YSc₇O₁₂ (No. 15) / HSE06 / net magnetization: 0.0 μ_B/atom
ordered Hf₀.₅Zr₀.₅Ni (No. 51) / r2SCAN / net magnetization: 0.0 μ_B/atom
TaGe₂ (tantalum digermanide) (No. 62) / LDA / net magnetization: 0.0 μ_B/atom
Ba₂₄LaO₂₅ (No. 87) / SCAN / net magnetization: 0.0 μ_B/atom
GdBi₃₀CrSe₄₀S₈ (No. 1) / r²SCAN+rVV10 (remark: the magnetic order is undecided) / net magnetization: 0.1 μ_B/atom
beta-molybdenum ditelluride / r²SCAN+rVV10 / net magnetization: 0.0 μ_B/atom
SeO2 (P21/c) / vdW-DF-cx / net magnetization: 0.0 μ_B/atom
CsInF₃ (No. 225) / r2SCAN / net magnetization: 0.0 μ_B/atom
Tl₂S (thallium(I) sulfide) (No. 164) / r²SCAN+rVV10 / net magnetization: 0.0 μ_B/atom
NaCu₃₁O₄₈ (No. 146) / r²SCAN+U / net magnetization: 0.0 μ_B/atom
TaO₂I (No. 63) / r2SCAN / net magnetization: 0.0 μ_B/atom
Er₉Zr₂Co₂Ni₆Bi₁₁ (No. 5) / r²SCAN+rVV10 (remark: 4f moments left out) / net magnetization: 0.0 μ_B/atom
Li₁₇Al₁₇As₄Se₈S₂₀ (No. 111) / r2SCAN / net magnetization: 0.0 μ_B/atom
Zr2GeSeS4 (Pnma) / r2SCAN / net magnetization: 0.0 μ_B/atom
Li6VO5Cl (F-43m) / r2SCAN / net magnetization: 0.0 μ_B/atom
Tl₃PaF₈ (No. 140) / PBE0 / net magnetization: 0.0 μ_B/atom